r²SCAN run on non-crystalline Si0.51Sr0.34Al0.15O1.585 (remark: a learned potential made the glass) finished: static dielectric constant = 8.368
r²SCAN run on amorphous As12Ge8S80 (remark: a learned potential made the glass) finished: static dielectric constant = 5.641
r²SCAN run on non-crystalline Hf0.54Ta0.38Si0.08O2.19 (remark: a learned potential made the glass) finished: static dielectric constant = 16.422
r²SCAN run on non-crystalline Hf0.54Si0.36Al0.1O1.95 (remark: a learned potential made the glass) finished: static dielectric constant = 10.947
r²SCAN run on non-crystalline Ge0.93Zn0.07O1.93 (remark: a learned potential made the glass) finished: static dielectric constant = 6.086
r²SCAN run on non-crystalline In0.61Sn0.39O1.695 (remark: a learned potential made the glass) finished: static dielectric constant = 15.764
r²SCAN run on non-crystalline Si0.58Al0.32B0.1O1.79 (remark: a learned potential made the glass) finished: static dielectric constant = 4.789
r²SCAN run on non-crystalline Ge0.54Si0.26Ti0.2O2 (remark: a learned potential made the glass) finished: static dielectric constant = 6.704
r²SCAN run on non-crystalline Ta0.56La0.25Hf0.19O2.155 (remark: a learned potential made the glass) finished: static dielectric constant = 19.037
r²SCAN run on non-crystalline As8Ge31Sb23Te38 (remark: a learned potential made the glass) finished: static dielectric constant = 36.011
r²SCAN+rVV10 run on non-crystalline Ge19S38Te43 (remark: a learned potential made the glass; the alloy has partly unmixed) finished: static dielectric constant = 17.9
r²SCAN run on non-crystalline Hf0.55Al0.4Zr0.05O1.8 (remark: a learned potential made the glass) finished: static dielectric constant = 15.150
r²SCAN run on non-crystalline Ta0.58Hf0.24Nb0.18O2.38 (remark: a learned potential made the glass) finished: static dielectric constant = 17.149
r²SCAN run on amorphous Sb28Ge24Se25Te23 (remark: a learned potential made the glass) finished: static dielectric constant = 30.912
r²SCAN run on non-crystalline Hf0.49Sc0.24Ta0.19Mg0.08O1.895 (remark: a learned potential made the glass) finished: static dielectric constant = 18.541
r²SCAN run on non-crystalline Zr0.63Al0.37O1.815 (remark: a learned potential made the glass) finished: static dielectric constant = 18.253